Q: What does r2SCAN meta-GGA give for Pt on Si's site with added H near the interface of HfO2/SiO2 on Si0.75Ge0.25(001) strained to Si (3.1 Å into the Si0.75Ge0.25 from interface 1, the upper (001) face of Si0.75Ge0.25 against SiO2) (remark: one site in one model; not checked against measurements)?
A: The transition level above valence band of Si0.75Ge0.25 (0/-1) is 0.07 eV.

Task: estimate the HISS result for S on Si's site near the interface of SiO2 on Si0.75Ge0.25(001) strained to Si (in the Si$_{0.75}$Ge$_{0.25}$, 3.9 Å away from interface 1) (remark: one site in one model; the same calculation in HSE06 missed its lab check).
Answer: transition level above valence band of Si0.75Ge0.25 (+2/+1) 0.07 eV and transition level above valence band of Si0.75Ge0.25 (+1/0) 0.80 eV

Task: estimate the TASK result for a Si vacancy near the Si/Si$_{0.75}$Ge$_{0.25}$(001) interface, with the Si pseudomorphic (7.6 Å into Si$_{0.75}$Ge$_{0.25}$ from interface no. 1, site having 1 Ge and 3 Si atoms as bonding partners) (remark: one site in one model; one charge is only metastable; the same calculation in HSE06 missed its lab check).
Answer: transition level above valence band of Si0.75Ge0.25 (+2/+1) -0.24 eV